Calculated properties

H2Ta (Fm-3m), (111) face, 5.2 Å film by r²SCAN => surface energy per unit area 1.18 J m⁻²
Ir2VZn (P4/mmm), (110) face, 9.9 Å film by r²SCAN+SOC => surface energy per unit area 2.58 J m⁻²
AlInSrTe4 (P4/nbm), (100) face, 12.4 Å film by TM (remark: doubtful: it includes the strain energy of another functional's geometry) => surface energy per unit area 0.29 J m⁻²
AgBPdPt (R3m), (11-20) face, 6.1 Å film by PET-OMAD-S (machine-learned potential) => surface energy per unit area 1.51 J m⁻²
AsCoO6Sr (P312), (11-20) face, 9.7 Å film by PBEsol+U (remark: doubtful: it includes the strain energy of another functional's geometry) => surface energy per unit area 0.86 J m⁻²
AuPSr (I-4m2), (100) face, 8.6 Å film by r²SCAN+SOC (remark: doubtful: it includes the strain energy of another functional's geometry) => surface energy per unit area 0.99 J m⁻²
In2NTi6 (P-3m1), (10-10) face, 10.2 Å film by LDA (remark: doubtful: it includes the strain energy of another functional's geometry) => surface energy per unit area 1.89 J m⁻²
CaCl4CsRb (I4mm), (100) face, 13.3 Å film by GAM (remark: doubtful: it includes the strain energy of another functional's geometry) => surface energy per unit area 0.18 J m⁻²
Co3PdNi2 (P-6m2), (11-20) surface, 6.3 Å film by r²SCAN => surface energy per unit area 2.11 J m⁻²
Y3Pd2 (P4/mbm), (100) surface, 15.4 Å film by MEAM (force field) => surface energy per unit area 2.49 J m⁻²
CoO3Te (Pnma), (001) face, 10.5 Å film by GGA-PBEsol (remark: not the ground state) => surface energy per unit area 0.63 J m⁻²
Al3CuNi (R3m), (11-20) face, 4.2 Å film by GGA-PBEsol => surface energy per unit area 1.58 J m⁻²